Simulation summary

At the GGA-PBEsol level, In₃Ga₃Al₂As₈ (Pm, monoclinic) (remark: doubtful: the gap is so narrow that the bands may be inverted) shows a directionally averaged hole effective mass (harmonic mean) of 0.060 m_e. At the RPBE level, GaScAl₂O₆ (R3, rhombohedral) shows a directionally averaged hole effective mass (harmonic mean) of 1.696 m_e. According to GGA-PBEsol, CdMg₂ZnS₂Se₂ (Cmm2, orthorhombic) has a directionally averaged hole effective mass (harmonic mean) of 0.413 m_e, a G_Hill of 18.87 GPa, a VRH Young's modulus of 51.06 GPa, a maximum zone-centre vibrational frequency of the computational cell of 337.7 1/cm, a mixing enthalpy with respect to Cmm2 CdZn₃S₂Se₂ and Cmm2 CdMg₃S₂Se₂ of 5.472 meV per atom and a ν (Hill average) of 0.353. At the GGA-PBE level, GaAl4As5 (Imm2) shows a directionally averaged hole effective mass (harmonic mean) of 0.210 m_e. At the r2SCAN+D3(BJ) level, a sheet of InGaS2 (R3m) (1 layer) shows a directionally averaged hole effective mass (harmonic mean) of 3.503 m_e. At the r²SCAN level, LaYAg₂W₄O₁₆ (C2, monoclinic) (remark: doubtful) shows a directionally averaged hole effective mass (harmonic mean) of 3.106 m_e. At the GGA-PBE level, Na₃AgTa₂Sb₂O₁₂ (R3, rhombohedral) shows a directionally averaged hole effective mass (harmonic mean) of 2.258 m_e and a mixing enthalpy with respect to R-3 Ag₂TaSbO₆ and R-3 Na₂TaSbO₆ of -0.546 meV per atom. According to LDA, a freestanding sheet of In₅GaSe₅S (Cm, monoclinic) (1-layer-thick film) has a directionally averaged hole effective mass (harmonic mean) of 3.218 m_e. At the revPBE level, a sheet of TiPt2Te2Se4 shows a directionally averaged hole effective mass (harmonic mean) of 0.503 m_e. According to GGA-PBEsol, NaLiLa₂Ti₄O₁₂ (I4/mmm, tetragonal) (remark: doubtful) has a directionally averaged hole effective mass (harmonic mean) of 1.204 m_e. At the r²SCAN level, Sn₂SiGeO₈ (Pmmm, orthorhombic) shows a directionally averaged hole effective mass (harmonic mean) of 1.771 m_e. According to PBE+D3(BJ), a freestanding sheet of In₆Se₅S (Cm, monoclinic) (number of layers: 2) has a directionally averaged hole effective mass (harmonic mean) of 2.223 m_e. At the rev-vdW-DF2 level, a freestanding sheet of WSSe (Imm2, orthorhombic) (1-layer-thick film) shows a directionally averaged hole effective mass (harmonic mean) of 0.436 m_e. At the GGA-PBEsol level, ordered In₀.₂Ga₀.₈P (Cm, monoclinic) shows a directionally averaged hole effective mass (harmonic mean) of 0.213 m_e, a G_Hill of 47.72 GPa, a VRH Young's modulus of 119.5 GPa, a ν (Hill average) of 0.253 and a Vickers hardness (empirical model) of 7.206 GPa. According to GGA-PBEsol, Ag₆AlIn₅O₁₂ (P-31m, trigonal) (remark: doubtful) has a directionally averaged hole effective mass (harmonic mean) of 2.208 m_e. At the LDA level, InGaSc₆N₈ (Fmm2, orthorhombic) shows a directionally averaged hole effective mass (harmonic mean) of 0.397 m_e. According to PBE+D3(BJ), WMoS2Se2 (Cm) has a directionally averaged hole effective mass (harmonic mean) of 0.817 m_e. At the LDA level, ZrGeSi2N4O2 (P1) shows a directionally averaged hole effective mass (harmonic mean) of 2.946 m_e. According to r2SCAN+D4, Bi4SeS5 (Pm) has a directionally averaged hole effective mass (harmonic mean) of 0.671 m_e and a mixing enthalpy with respect to R-3m Bi₂Se₃ and R-3m Bi₂S₃ of -2.757 meV per atom. At the r²SCAN level, HfSnS₄ (Imma, orthorhombic) shows a directionally averaged hole effective mass (harmonic mean) of 0.741 m_e. According to vdW-DF-cx, a sheet of In2ClBr (Amm2) (3 layers) has a directionally averaged hole effective mass (harmonic mean) of 0.259 m_e. At the GGA-PBE level, YScTa₂O₈ (P2, monoclinic) (remark: doubtful) shows a directionally averaged hole effective mass (harmonic mean) of 2.770 m_e. At the r2SCAN+D3(BJ) level, a sheet of Janus SnSSe (P3m1) (1 layer) shows a directionally averaged hole effective mass (harmonic mean) of 0.388 m_e. At the optB88-vdW level, BiSbSeTe₂ (R3m, rhombohedral) (remark: doubtful: the gap is so narrow that the bands may be inverted) shows a directionally averaged hole effective mass (harmonic mean) of 0.123 m_e. At the rev-vdW-DF2 level, ZrPtS₂Se₂ (Pm, monoclinic) shows a directionally averaged hole effective mass (harmonic mean) of 0.723 m_e. According to PBE+D3(BJ), ordered In₀.₇₅Ga₀.₂₅S (Pm, monoclinic) has a directionally averaged hole effective mass (harmonic mean) of 0.278 m_e, a G_Hill of 17.92 GPa, a VRH Young's modulus of 44.96 GPa and a maximum zone-centre vibrational frequency of the computational cell of 325.3 1/cm. According to GGA-PBE, TiSnSiO6 (P1) (remark: doubtful) has a directionally averaged hole effective mass (harmonic mean) of 3.754 m_e. According to GGA-PBEsol, SnSi₄GeN₈ (Pm, monoclinic) has a directionally averaged hole effective mass (harmonic mean) of 1.197 m_e and a mixing enthalpy with respect to Pm SnGe₅N₈ and Pm SnSi₅N₈ of -14.31 meV per atom. At the rev-vdW-DF2 level, a sheet of WMoSe4 (Pmma) (2 layers) shows a directionally averaged hole effective mass (harmonic mean) of 1.475 m_e. According to GGA-PBEsol, Mg3Zn2O5 (C2/m) (remark: doubtful) has a directionally averaged hole effective mass (harmonic mean) of 0.965 m_e. At the r²SCAN level, MgZnCdO₃ (Cm, monoclinic) (remark: doubtful) shows a directionally averaged hole effective mass (harmonic mean) of 0.680 m_e. According to LDA, Mg2Zn3CdO6 (Cm) has a directionally averaged hole effective mass (harmonic mean) of 0.691 m_e and a mixing enthalpy with respect to Cm MgZn₂O₃ and Cm MgCd₂O₃ of 7.210 meV per atom.